Computed values

trigonal Al6 N5 P1 [P3m1], +2% isotropic strain within the (0001) plane; DFT-PBE; D(E) averaged from about 0.4 eV below to about 0.4 eV above EF: 0.045 states/eV per atom
orthorhombic Al7 Co4 Pt1 [Pmmm]; DFT-PBEsol; D(E) averaged from about 0.4 eV below to about 0.4 eV above EF: 0.543 states/eV per atom
hexagonal Ca1 Ga2 [P6₃/mmc]; rev-vdW-DF2; D(E) averaged from about 0.4 eV below to about 0.4 eV above EF: 0.149 states/eV per atom
monoclinic Cu1 Ni2 O3 [C2/m], -2.4% strain applied along the [001] axis; DFT-PBEsol; D(E) averaged from about 0.4 eV below to about 0.4 eV above EF: 0.482 states/eV per atom; near-EF spin polarization: -9.14 %; largest local spin magnetic moment μ_spin: 1.209 Bohr magnetons; strain-induced change in total energy: 2.516 meV/atom; uniaxial stress σ (positive in tension): -3.428 GPa
orthorhombic Sb1 Te4 V1 [Pmn2₁], -1% isotropic strain within the (001) plane; vdW-DF-C09; D(E) averaged from about 0.4 eV below to about 0.4 eV above EF: 0.715 states/eV per atom
orthorhombic C1 Ti1 W1 [Pna2₁], +0.75% isotropic strain within the (001) plane; DFT-PBE; D(E) averaged from about 0.4 eV below to about 0.4 eV above EF: 0.452 states/eV per atom; strain-induced change in total energy: 2.061 meV/atom; mean in-plane normal stress in the tension-positive convention: 3.512 GPa
Si8C5Ge3 [Pm], at 5 GPa; GFN1-xTB (tight binding) (remark: doubtful: it relaxed to a cell whose proportions differ from the given one's by over 8%); D(E) averaged from about 0.4 eV below to about 0.4 eV above EF: 0.179 states/eV per atom
Mn2RuPtP2 [Pmn21]; DFT-r2SCAN; D(E) averaged from about 0.4 eV below to about 0.4 eV above EF: 0.328 states/eV per atom; near-EF spin polarization: -12.36 %; largest local spin magnetic moment μ_spin: 3.387 Bohr magnetons
VMn3O8 [R-3m], +1.5% uniaxial strain along [11-20]; PBE+D3(BJ); D(E) averaged from about 0.4 eV below to about 0.4 eV above EF: 0.303 states/eV per atom; largest local spin magnetic moment μ_spin: 2.901 Bohr magnetons; strain-induced change in total energy: 2.094 meV/atom; uniaxial stress σ (positive in tension): 4.345 GPa
hexagonal Al3 C5 Hf3 [P6₃/mmc], at 6 GPa; DFT-PBEsol; D(E) averaged from about 0.4 eV below to about 0.4 eV above EF: 0.082 states/eV per atom
tetragonal Co1 Pd1 Si2 [P4mm]; DFT-PBEsol (remark: doubtful: the average over energy may be far from the value at the Fermi level itself, and can even change the other way); D(E) averaged from about 0.4 eV below to about 0.4 eV above EF: 0.457 states/eV per atom
hexagonal B2 Si1 Ti3 [P6₃/mmc], +0.8% isotropic strain within the (0001) plane; DFT-r2SCAN; D(E) averaged from about 0.4 eV below to about 0.4 eV above EF: 0.541 states/eV per atom
Cu5Zn8 [I-43m], -0.5% biaxial strain in the (001) plane; DFT-PBE (remark: doubtful); D(E) averaged from about 0.4 eV below to about 0.4 eV above EF: 0.203 states/eV per atom
monoclinic Nb3 O8 W1 [C2/m], -2.25% biaxial strain parallel to (001), zero out-of-plane strain; DFT-PBEsol; D(E) averaged from about 0.4 eV below to about 0.4 eV above EF: 0.415 states/eV per atom; strain-induced change in total energy: 20.41 meV/atom; mean in-plane normal stress in the tension-positive convention: -12.39 GPa
Re2MoO9 [Cmmm]; DFT-PBEsol (remark: doubtful); D(E) averaged from about 0.4 eV below to about 0.4 eV above EF: 0.300 states/eV per atom
Pb4Mn4PAs3 [Pmm2]; DFT-PBEsol; D(E) averaged from about 0.4 eV below to about 0.4 eV above EF: 0.697 states/eV per atom; largest local spin magnetic moment μ_spin: 2.567 Bohr magnetons
TaNb2WO8 [P-1]; DFT-PBEsol; D(E) averaged from about 0.4 eV below to about 0.4 eV above EF: 0.446 states/eV per atom
orthorhombic Hf1 O8 V2 W1 [Cmmm], ferromagnetic (001) planes stacked antiferromagnetically; DFT (LDA); D(E) averaged from about 0.4 eV below to about 0.4 eV above EF: 0.665 states/eV per atom; largest local spin magnetic moment μ_spin: 1.009 Bohr magnetons; energy difference E − EFM (reference initialized as FM): 50.45 meV per V atom
trigonal Na1 Nb1 O2 [P3m1]; DFT-PBE; D(E) averaged from about 0.4 eV below to about 0.4 eV above EF: 0.441 states/eV per atom; ΔE relative to the P63/mmc configuration: 569.1 meV/atom
trigonal Mo2 Re1 S8 W1 [P3m1], [1-100]–[11-20] shear strain: +1.5%; DFT-PBE; D(E) averaged from about 0.4 eV below to about 0.4 eV above EF: 0.255 states/eV per atom
selenospinel CuRh₂Se₄, at 20 GPa; DFT (LDA); D(E) averaged from about 0.4 eV below to about 0.4 eV above EF: 0.399 states/eV per atom
Zr4Pb4C5Ge3 [P3m1]; DFT (LDA); D(E) averaged from about 0.4 eV below to about 0.4 eV above EF: 0.459 states/eV per atom
trigonal Re1 S4 V1 [P-3m1]; optB86b-vdW; D(E) averaged from about 0.4 eV below to about 0.4 eV above EF: 0.718 states/eV per atom; near-EF spin polarization: -3.98 %; largest local spin magnetic moment μ_spin: 0.459 Bohr magnetons
hexagonal Cu1 Hf5 Sn3 [P6₃/mcm], at 2 GPa; DFT-r2SCAN; D(E) averaged from about 0.4 eV below to about 0.4 eV above EF: 0.664 states/eV per atom